Simulation summary

r2SCAN+rVV10 predicts that a slab model of the monoclinic ZrO$_2$ (011) surface (P21/c, free-standing, 12 cation layers) (bare) (remark: not checked against measurements) has a surface stress along the 5.13 Å cell edge (tensile positive) of -1.31 N/m, a diagonal component of the surface stress tensor perpendicular to the 5.13 Å lattice vector (tension taken as positive) of 2.11 N/m and an absolute value of the shear surface stress τ$_{xy}$ with x parallel to the 5.13 Å lattice vector of 0.25 N/m.